| Crystal | Space group | Case | Method | Result |
|---|---|---|---|---|
| half-Heusler TbPtBi | - | - | r²SCAN | atomic volume 25 Å³/atom |
| tetragonal SrAuSeF | #129 | - | PET-MAD-S 1.6 (machine-learned potential) | atomic volume 20 Å³/atom |
| monoclinic C₇H₈S | #4 | - | r2SCAN+D3(BJ) | theoretical density 1.262 g/cm^3; average nearest-neighbor distance 1.137 Å; lattice parameter a 5.493 Å; b 4.828 Å; c lattice constant 12.40 Å; β (conventional cell) 96.42 deg |
| tetragonal Be₂CuAlTe₄ | #121 | - | HSE06 | ΔEf -0.5 eV atom⁻¹ |
| tetragonal Nb₄P₅ | #87 | - | r²SCAN | ΔEf -0.7 eV atom⁻¹ |
| CaNiSi2 | P63/mmc | +1% uniaxial strain along [0001] | LDA | D(E) averaged from about 0.2 eV below to about 0.2 eV above EF 0.315 states/eV per atom |
| cubic AgBC₄As₄ | #215 | - | r2SCAN+D4 | ΔEf 1.3 eV atom⁻¹ |
| monoclinic dibarium trisilicate (Ba₂Si₃O₈) | #4 | ε_biax = +1.5% in the (001) plane | GW (G₀W₀@PBEsol) | calculated Eg 6.7 eV |